Simulation summary

compound  space group  system  theory  remark  result  experimental value
β-SiC  -  -  revPBE  -  calculated band gap 1.4 eV  band gap = 2.3 eV (β (cubic, 3C))
(100) NbVAsP surface  Imm2  slab thickness = 8.3 Å  DFT (PBE)  -  work function 4.5 eV  -
ordered Si0.5Ge0.5  Pmna  -  HSE06@PBE  -  calculated smallest direct gap 1.149 eV  -
Tl3AsSe3  R3m  neutral vacancy on the As sublattice (V(As)), 28 atoms per supercell, pure elements as reference  DFT (r2SCAN)  -  defect formation energy 1.8 eV  -
WHfS2Te2  P-6m2  Bi at the Te position (Bi(Te)), substitution level 1/8  PBE+D3(BJ)  -  lattice constant a 3.480 Å; lattice constant c 12.88 Å; mean distance from the doped site to its 3 nearest neighbours 2.923 Å; change in volume per atom -0.216 %  -
(010) PtPdSi surface  C2/m  slab thickness = 5.9 Å  DFT (PBEsol)  -  mean distance to the nearest neighbour 2.404 Å; distance between the film's outermost nuclei 3.917 Å; shortest distance between two atoms 2.395 Å  -
Ta3Ge4Si2  C222  -  PET-OMAD-S (machine-learned potential)  -  bulk modulus 167 GPa  -
(100) FeB-type TiSi surface  -  slab thickness = 13.1 Å  vdW-DF-C09  -  calculated band gap 0.0 eV  bulk TiSi (Pnma): band gap = 0 eV (metallic, no gap)
AgAu  R-3m  Cd substituting for Ag, 1 in 16  DFT (PBEsol)  -  density of states within about 0.4 eV of the Fermi level 0.288 states/eV per atom  -
GeBiSbTe4  R3m  -  r2SCAN+rVV10  -  mean electron mass 0.11 m_e  -
ScAl2P3  P-6m2  Se at the P position (Se(P)) (next to 6 Al), substitution level 1/12  DFT-LDA  doubtful: the average over energy may be far from the value at the Fermi level itself, and can even change the other way  density of states within about 0.4 eV of the Fermi level 0.227 states/eV per atom  -
SnSi3C2Ge2  R3m  neutral interstitial O atom (O(i)), 32 atoms per supercell, pure elements as reference  MACE-MPA-0 (machine-learned potential)  -  defect formation energy -2.4 eV  -
TiMoGe2Si2  C2  -  DFT (PBEsol)  -  energy of formation -0.5 eV/atom  -
Co4Ni3PtB4  Amm2  -  DFT (PBE)  doubtful: it includes the strain energy of another functional's geometry  energy of formation -0.2 eV/atom  -
(110) ordered W0.5Mo0.5Si2 surface  P4/mmm  slab thickness = 6.8 Å  DFT (PBE)  -  calculated band gap 0.0 eV  -
rock-salt KCl  Fm-3m  (001) surface, 9.4 Å film  DFT (PBEsol)  -  ionization energy 6.2 eV  KCl (Fm-3m): ionisation energy = 8.72 eV (photoelectric threshold)
Sc2In2AlN5  R3m  neutral native N interstitial (N(i)), 40 atoms per supercell, pure elements as reference  DFT (PBEsol)  -  defect formation energy 3.1 eV  -
(10-10) L11 NiCu surface  -  slab thickness = 5.8 Å  optB86b-vdW  -  net moment 0.2 μB/atom  -
RuCoSi2  P21  -  DFT (r2SCAN)  -  net moment 0.3 μB/atom  -
(11-20) CoAgAl surface  P3m1  slab thickness = 4.2 Å  DFT (r2SCAN)  -  net moment 0.6 μB/atom  -
NiFe  -  (110) slab, film thickness ~10 Å  DFT (PBEsol)  -  net moment 1.7 μB/atom  -
GeSb2Te4  R-3m  (10-11) surface, 11.0 Å film  DFT (PBEsol)  -  mean distance to the nearest neighbour 2.850 Å; distance between the film's outermost nuclei 11.20 Å; shortest distance between two atoms 2.690 Å  -
Lu4S5O  C2  -  DFT (r2SCAN)  -  energy of formation -2.5 eV/atom  -
Nb2WMoS8  Pmm2  Se at the S position (Se(S)) (next to 1 Nb and 2 W), substitution level 1/16  DFT (r2SCAN)  doubtful: it includes the strain energy of another functional's geometry  substitution energy 0.4 eV  -
ordered Zr0.5Ti0.5Si  Pmc2_1  neutral vacancy on the Ti sublattice (V(Ti)), 32 atoms per supercell, pure elements as reference  DFT (PBE)  doubtful: it includes the strain energy of another functional's geometry  defect formation energy 3.4 eV  -
Al2GaNP2  P3m1  (11-20) surface, 5.5 Å film  HSE03  -  ionization energy 5.8 eV  -
(11-20) Hg2Mg3S4Se surface  R3m  slab thickness = 6.2 Å  hybrid DFT (HSE06)  -  calculated band gap 2.6 eV  -
Heusler TiAlCo2  -  -  DFT (PBE)  -  volume 12 Å³/atom  -
Lu4Ag2LiCuS8  Cm  -  PET-OMAD-S (machine-learned potential)  -  shear modulus (Hill average) 23.87 GPa; Young's modulus (Hill average) 64.02 GPa; highest zone-centre vibration of the computed cell 442.9 cm⁻¹; energy of mixing from Lu2AgCuS4 and Lu2AgLiS4 in the Pm structure 3.656 meV/atom  -
Mg3ZnO4  R-3m  (11-20) surface, 7.5 Å film  DFT (r2SCAN)  -  electron affinity 2.9 eV  -
Co2AlPb2  P-3m1  -  SevenNet-l3i5 (machine-learned potential)  -  volume 19 Å³/atom  -
InGaSeTe  P3m1  -  PET-MAD-S 1.6+D3(BJ) (machine-learned potential)  -  lowest optical phonon at the zone centre (negative if imaginary) 18.53 cm⁻¹  -